DFT results

Within HISS, the (110) surface of Nb2MoCo (space group Fm-3m) (6.6 Å film) is found to have a magnetization M of 0.34 μB per atom.
Within HSE06, NbCr2Se6 (space group No. 12) is found to have a magnetization M of 0.61 μB per atom.
NaTmS2O8 (space group No. 11) was studied in PBEsol, where its magnetization M equals 0.17 μB per atom.
Within r2SCAN, Fe2CuAl3 (space group No. 123) is found to have a magnetization M of 0.62 μB per atom.
A free-standing 2D crystal of AuCoF6 (space group No. 2) (layer number N = 1) was studied in rMS-RPBEl, where its magnetization M equals 0.50 μB per atom.
the Mn2ZnC (10-10) surface (space group No. 194) (film 4.9 angstroms in thickness) was studied in PBEsol, where its magnetization M equals 1.13 μB per atom.
Within HSE06, the Ru2Co2CuAl5 (110) surface (space group No. 123) (film 4.2 angstroms in thickness) (remark: doubtful) is found to have a magnetization M of 0.33 μB per atom.
the Ti3Co2Cu (110) surface (space group No. 123) (film 8.3 angstroms in thickness) was studied in r2SCAN (remark: doubtful), where its magnetization M equals 0.00 μB per atom.